γ-cuprous iodide in F-43m, #216 / r²SCAN+rVV10 / effective hole mass mh* along the direction of largest mass: 0.79 mₑ / energy separation to the next band at the valence band maximum: 0.00 eV / smallest splitting between the lowest and next conduction bands near the conduction band minimum: 3.34 eV / smallest energy separation to the next band among states near the valence band maximum: 0.00 eV; vs measured: hole mass = 1.4 m_e (γ)
trigonal Cd2ZnGe3O9 in P-3, #147 / r²SCAN / effective hole mass mh* along the direction of largest mass: 6.23 mₑ / energy separation to the next band at the valence band maximum: 0.08 eV / smallest splitting between the lowest and next conduction bands near the conduction band minimum: 1.27 eV / smallest energy separation to the next band among states near the valence band maximum: 0.00 eV / energy of the lowest opposite-spin conduction state above the conduction band minimum: 0.00 eV / depth of the highest opposite-spin valence state below the valence band maximum: 0.00 eV
rhombohedral MgIn2Se4 (magnesium indium selenide) in R-3m, #166 / a calculation of effective masses (r²SCAN on HSE06+D3's structure, without spin-orbit coupling) (remark: or more) / effective hole mass mh* along the direction of largest mass: 50 mₑ
Sr2OBr2 in Ibam / r²SCAN+rVV10 / effective hole mass mh* along the direction of largest mass: 49.75 mₑ / energy separation to the next band at the valence band maximum: 0.23 eV / smallest splitting between the lowest and next conduction bands near the conduction band minimum: 1.32 eV / smallest energy separation to the next band among states near the valence band maximum: 0.07 eV / energy of the lowest opposite-spin conduction state above the conduction band minimum: 0.00 eV / depth of the highest opposite-spin valence state below the valence band maximum: 0.00 eV
AlSbO4 in Cmmm / r²SCAN / effective hole mass mh* along the direction of largest mass: 1.76 mₑ / energy separation to the next band at the valence band maximum: 0.68 eV / minimum direct CB1–CB2 splitting near the CBM: 3.59 eV / smallest energy separation to the next band among states near the valence band maximum: 0.60 eV
trigonal CaMgZnN2 in P3m1, #156 / r²SCAN / effective hole mass mh* along the direction of largest mass: 1.78 mₑ / energy separation to the next band at the valence band maximum: 0.00 eV / minimum direct CB1–CB2 splitting near the CBM: 2.84 eV / smallest energy separation to the next band among states near the valence band maximum: 0.00 eV / energy of the lowest opposite-spin conduction state above the conduction band minimum: 0.00 eV / depth of the highest opposite-spin valence state below the valence band maximum: 0.00 eV
NiAs-type BaO in P63/mmc / r²SCAN / effective hole mass mh* along the direction of largest mass: 1.80 mₑ / energy separation to the next band at the valence band maximum: 0.92 eV / smallest splitting between the lowest and next conduction bands near the conduction band minimum: 2.28 eV / smallest energy separation to the next band among states near the valence band maximum: 0.00 eV / energy of the lowest opposite-spin conduction state above the conduction band minimum: 0.00 eV / depth of the highest opposite-spin valence state below the valence band maximum: 0.00 eV
monoclinic HfS2I2 in C2/m, #12 / r²SCAN+rVV10 / effective hole mass mh* along the direction of largest mass: 6.75 mₑ / energy separation to the next band at the valence band maximum: 0.21 eV / smallest splitting between the lowest and next conduction bands near the conduction band minimum: 0.74 eV / smallest energy separation to the next band among states near the valence band maximum: 0.07 eV / mean in-plane effective mass of electrons me*: 1.83 mₑ
cubic K3TlF4 in Pm-3m, #221 / r²SCAN / effective hole mass mh* along the direction of largest mass: 0.61 mₑ / energy separation to the next band at the valence band maximum: 2.87 eV / smallest splitting between the lowest and next conduction bands near the conduction band minimum: 1.09 eV / smallest energy separation to the next band among states near the valence band maximum: 2.77 eV / max(⟨me*⟩, ⟨mh*⟩): 0.74 mₑ / ⟨m*⟩(heavier carrier)/⟨m*⟩(lighter carrier): 1.22
cubic MgO (magnesium monoxide) in Fm-3m, #225 / r²SCAN / effective hole mass mh* along the direction of largest mass: 2.25 mₑ / energy separation to the next band at the valence band maximum: 0.00 eV / smallest splitting between the lowest and next conduction bands near the conduction band minimum: 5.00 eV / smallest energy separation to the next band among states near the valence band maximum: 0.00 eV
K2O2 in Immm / r²SCAN / effective hole mass mh* along the direction of largest mass: 8.49 mₑ / energy separation to the next band at the valence band maximum: 0.34 eV / smallest splitting between the lowest and next conduction bands near the conduction band minimum: 2.04 eV / smallest energy separation to the next band among states near the valence band maximum: 0.02 eV
orthorhombic PbLuCuS3 in Cmcm, #63 / r²SCAN / effective hole mass mh* along the direction of largest mass: 3.612 mₑ / energy separation to the next band at the valence band maximum: 0.09 eV
orthorhombic CdPt3O6 in Cmmm, #65 / a calculation of effective masses (r²SCAN on HSE06's structure, without spin-orbit coupling) (remark: or more) / effective hole mass mh* along the direction of largest mass: 50 mₑ
Na3Li2ReO6 in C2/m / r²SCAN (remark: or more) / effective hole mass mh* along the direction of largest mass: 50 mₑ
orthorhombic GeAsP in Pmc21, #26 / r²SCAN+rVV10 / effective hole mass mh* along the direction of largest mass: 1.35 mₑ / energy separation to the next band at the valence band maximum: 0.27 eV / smallest splitting between the lowest and next conduction bands near the conduction band minimum: 0.00 eV / smallest energy separation to the next band among states near the valence band maximum: 0.00 eV / limited DOS effective mass of electrons: 1.63 mₑ
monoclinic Sn2GeS4 in Cc, #9 / r²SCAN / effective hole mass mh* along the direction of largest mass: 34.63 mₑ / density of states effective mass of holes mdh: 2.09 mₑ / energy separation to the next band at the valence band maximum: 1.22 eV / smallest energy separation to the next band among states near the valence band maximum: 0.58 eV / average in-plane mh*: 0.81 mₑ